Compound  Functional  Remark  Electronic reaction energy [eV]  Reaction free energy with each gas at 1 bar (200 °C) [eV]  Reaction free energy with each gas at 1 bar (300 °C) [eV]  Reaction free energy with each gas at 1 bar (400 °C) [eV]
the reaction RuCl2(CO)3(g) + 2/3 SiH3CH3(g) → Ru(s) + 2/3 SiCl3CH3(g) + 3 CO(g) + H2(g)  rev-vdW-DF2  this method missed its lab check, putting depositions too far uphill  0.48  -1.54  -1.92  -2.30
reaction of MoBr₄ gas with 2 HCHO gas to form solid molybdenum, 2 CO(g) and 4 HBr(g)  optB88-vdW//rev-vdW-DF2  this method missed its lab check, putting depositions too far uphill  1.90  -0.28  -0.65  -1.03